DFT results

With hybrid DFT (HSE06), we obtain for Mn substituting for Si in 4H-SiC (4H polytype, charge +1, spin 1, on the hexagonal site of Si, about C3v symmetry, nucleus: C with 4 Si at 1.88 to 1.89 Å, 3.62 Å from the atom with the most spin, mean of 3 alike) (remark: may be spin-contaminated) a ¹³C hyperfine tensor eigenvalue with the smallest absolute value of 0.08 MHz, a middle principal component of the carbon-13 HFC tensor (ordered by magnitude) of -0.26 MHz, a largest-magnitude principal component of the carbon-13 HFC tensor of 1.71 MHz and a core spin-polarisation contribution to the ¹³C Fermi contact term of 0.09 MHz.